Simulation summary

| crystal | space group | system | functional | calculated bandgap energy [eV] | experiment |
|---|---|---|---|---|---|
| monoclinic gallium aluminum indium oxide (Ga₂AlInO₆) | Cm | - | PBE | 2.09 | - |
| Al2PAs | R3m | (11-20) surface, 6.0 Å film | revPBE+D3(BJ) | 0.36 | - |
| cubic rubidium sodium fluoride (Rb₃NaF₄) | Pm3̄m | - | PBEsol | 5.03 | - |
| orthorhombic gallium aluminum arsenide (Ga₂AlAs₃) | Imm2 | (010) facet, 18.1 Å thin film | r2SCAN | 1.18 | - |
| CuPt-ordered AlGaAs₂ | - | (112̄0) facet, 8.1 Å thin film | HSE06@PBE | 1.74 | - |
| monoclinic Ir-Pd compound IrPd₃ | P2₁/m | (010) facet, 7.7 Å thin film | PW91 | 0.00 | - |
| monoclinic InBAl₂N₄ | Pm | - | HSE06@PBE | 3.53 | - |
| zinc-blende SiGe | - | (110) facet, slab thickness 9.9 Å, H-passivated | HSE06@PBE | 1.74 | Si0.5Ge0.5 (alloy, amorphous): optical gap = 1.43 eV (film, hydrogenated a-Si,Ge:H, about 50 at.% Ge, magnetron sputtered, Tauc plot) |